First-principles data

amorphous SiO2 with 4.1 OH/nm², reaction [C8H11O2Si]* + Mo(CO)6 → [C8H11O2Si]Mo(CO)5* + CO at a full inhibitor layer of trimethoxy(phenyl)silane (bound by SiPh(OMe)3 + H* → SiC8H11O2* + CH4O; 2.1 per nm²), 1.45 nm² cell, gas at 10 Pa / transition-state theory on optB88-vdW//r2SCAN+rVV10 (remark: not checked against measurements; one patch of a glass that a learned potential made; the slab has a lower form; with estimated vibrations) / Arrhenius activation energy of the reaction from the adsorbed state (250 °C) 1.21 eV / log10 of the rate constant of the reaction from the adsorbed state in s⁻¹ (250 °C) 1.4 / log10 of the reverse rate constant in s⁻¹ (250 °C) 8.2 / Arrhenius activation energy of desorption of the gaseous product (250 °C) 0.21 eV / log10 of the rate constant of desorption of the gaseous product in s⁻¹ (250 °C) 11.5 / log10 of the reaction probability per collision (250 °C) -8.3
amorphous Al2O3 with 7.2 OH/nm², reaction [C2H3O2]* + WF6 → F* + [C2H3O2]WF5* at a full inhibitor layer of acetic acid (bound by AcOH + OH* → C2H3O2* + H2O; 5.4 per nm²), 1.11 nm² cell, gas at 10 Pa / transition-state theory on rev-vdW-DF2//r2SCAN+rVV10 (remark: not checked against measurements; an unconfirmed saddle; one patch of a glass that a learned potential made; other bonds change too; the reference layer relaxed to a lower form; the slab has a lower form; with estimated vibrations) / Arrhenius activation energy of the reaction from the adsorbed state (400 °C) 1.52 eV / log10 of the rate constant of the reaction from the adsorbed state in s⁻¹ (400 °C) 1.9 / log10 of the reverse rate constant in s⁻¹ (400 °C) 6.8 / log10 of the forward rate per site in s⁻¹, ignoring the reverse reaction (400 °C) -10.5
amorphous Si3N4 with surface densities of 4.3 NH2 and 4.3 NH per nm², reaction [C2H2N3]* + Mo(CO)6 → [C2H2N3]Mo(CO)5* + CO at a full inhibitor layer of 1,2,4-triazole (bound by triazole + NH2* → C2H2N3* + NH3; 3.4 per nm²), less one molecule per cell,, 1.16 nm² cell, gas at 10 Pa / transition-state theory on HSE06-D3(BJ)//r2SCAN+rVV10 (remark: not checked against measurements; its edge-sharing tetrahedra may be unusually reactive; one patch of a glass that a learned potential made; the slab has a lower form; with estimated vibrations) / Arrhenius activation energy of the reaction from the adsorbed state (250 °C) 1.37 eV / log10 of the rate constant of the reaction from the adsorbed state in s⁻¹ (250 °C) -0.4 / log10 of the reverse rate constant in s⁻¹ (250 °C) 4.1 / Arrhenius activation energy of desorption of the gaseous product (250 °C) 0.20 eV / log10 of the rate constant of desorption of the gaseous product in s⁻¹ (250 °C) 12.5 / log10 of the reaction probability per collision (250 °C) -10.4
clean platinum (111) surface, reaction [C5H6O2]H* + MoCl5 → [C5H6O2]MoCl4* + HCl at a full inhibitor layer of acetylacetone (enol) (bound by Hacac → C5H7O2* + ½ H2; 2.4 per nm²), 1.67 nm² cell, gas at 10 Pa / transition-state theory on optB88-vdW//r2SCAN+rVV10 (remark: not checked against measurements; with estimated vibrations) / Arrhenius activation energy of the reaction from the adsorbed state (400 °C) 0.80 eV / log10 of the rate constant of the reaction from the adsorbed state in s⁻¹ (400 °C) 7.3 / log10 of the reverse rate constant in s⁻¹ (400 °C) 9.6 / Arrhenius activation energy of desorption of the gaseous product (400 °C) 0.38 eV / log10 of the rate constant of desorption of the gaseous product in s⁻¹ (400 °C) 12.7 / log10 of the reaction probability per collision (400 °C) -4.7
bare (100) face of TiN, reaction Si(nPr)(OMe)3 → Si(nPr)(OMe)2* + OMe* (Si(nPr)(OMe)3 = trimethoxy(propyl)silane), 1.16 nm² cell, gas at 10 Pa / transition-state theory on optB88-vdW//r2SCAN+rVV10 (remark: r2SCAN+rVV10 missed its lab check on sticking probabilities; crowded by its periodic images) / Arrhenius activation energy of the reaction from the adsorbed state (250 °C) 0.81 eV / log10 of the rate constant of the reaction from the adsorbed state in s⁻¹ (250 °C) 6.0 / log10 of the reverse rate constant in s⁻¹ (250 °C) 6.4 / log10 of the forward rate per site in s⁻¹, ignoring the reverse reaction (250 °C) 4.2
clean ruthenium (0001) surface, reaction Ru(tmm)(CO)3 → C7H5O3Ru* + H* (by C-H scission; Ru(tmm)(CO)3 = tricarbonyl(trimethylenemethane)ruthenium) at a full inhibitor layer of trimethylamine (bound by NMe3 → C3H8N* + ½ H2; 3.2 per nm²), less one molecule per cell,, 1.57 nm² cell, gas at 10 Pa / transition-state theory on rev-vdW-DF2//r2SCAN+rVV10 (remark: not checked against measurements; from a constrained structure, not a true saddle; other bonds change too; the rate leaves out the wait in a deeper state, so may be far too fast; the top may be a constrained point on the way into the layer; with estimated vibrations) / Arrhenius activation energy of the reaction from the adsorbed state (250 °C) 0.35 eV / log10 of the rate constant of the reaction from the adsorbed state in s⁻¹ (250 °C) 9.5 / log10 of the reverse rate constant in s⁻¹ (250 °C) -15.6 / log10 of the reaction probability per collision (250 °C) -2.9
clean copper (111) surface, reaction MoO2Cl2 → MoO2Cl* + Cl* at a full inhibitor layer of ethanol (bound by EtOH → C2H5O* + ½ H2; 4.7 per nm²), less one molecule per cell,, 1.48 nm² cell, gas at 10 Pa / transition-state theory on rev-vdW-DF2//r2SCAN+rVV10 (remark: not checked against measurements; the inhibitors move aside, over an unknown barrier; with estimated vibrations) / Arrhenius activation energy of the reaction from the adsorbed state (400 °C) 0.22 eV / log10 of the rate constant of the reaction from the adsorbed state in s⁻¹ (400 °C) 11.6 / log10 of the reverse rate constant in s⁻¹ (400 °C) 11.2 / log10 of the forward rate per site in s⁻¹, ignoring the reverse reaction (400 °C) 4.2
clean tungsten (110) surface, reaction SiMe3(OMe) → C4H11OSi* + H* (by C-H scission; SiMe3(OMe) = methoxytrimethylsilane), 1.13 nm² cell, gas at 10 Pa / transition-state theory on optB88-vdW//r2SCAN+rVV10 (remark: r2SCAN+rVV10 missed its lab check on sticking probabilities) / Arrhenius activation energy of the reaction from the adsorbed state (250 °C) 0.32 eV / log10 of the rate constant of the reaction from the adsorbed state in s⁻¹ (250 °C) 9.4 / log10 of the reverse rate constant in s⁻¹ (250 °C) 0.6 / log10 of the reaction probability per collision (250 °C) -1.0